DFT results

## hexagonal InGaSSe [P-6m2], -3% uniaxial deformation along [0001]
PBE+D3(BJ) results
strain energy: 3.060 meV/atom
uniaxial normal stress (compression negative): -1.300 GPa

## K4NaCl5 [C2/m], +1% biaxial strain in the (001) plane
SevenNet-l3i5+D3(BJ) (machine-learned potential) results
strain energy: 0.659 meV/atom
average of the two in-plane principal stresses (tension taken as positive): 0.361 GPa